Simulation summary

PBEsol run on Si: the Si(001) surface with 3 Si added, structure 254ee4 finished: E − E_initial = 0.24 eV
PBEsol run on TaRhSb [Pnma] finished: mass per unit volume = 13.08 g/cm³, total DOS at the Fermi energy = 0.36 per eV per atom
PBE-D3(BJ) run on zeolitic SiO₂ (framework code ATS, P = 8 bar, T = 380 K) finished: energy ΔE above the quartz-type phase = 10.2 kJ/mol per T
the learned potential PET-MAD (on structures that it relaxed and DFT didn't) run on benitoite (BaTiSi₃O₉), ion: Cu, by: interstitial finished: migration energy of interstitial copper from a machine-learned potential = 1.19 eV, 3D migration barrier of interstitial Cu (machine-learning potential) = 1.73 eV
PBE run on Na₂Au (100) surface [I4/mcm] finished: work function φ = 2.51 eV
r²SCAN run on GdHI [P6̄m2] finished: net magnetic moment μ = 2.65 Bohr magnetons per atom
rev-vdW-DF2 run on TlAl₃P₂S₂ [I4̄m2] finished: net magnetic moment μ = 0.00 Bohr magnetons per atom
PBE run on F–Si–(μ-O)–Si(NH)–Br dimer configuration with −1% applied strain finished: destabilization energy from strain and crowding = 0.95 eV per dimer, ionization potential = 5.52 eV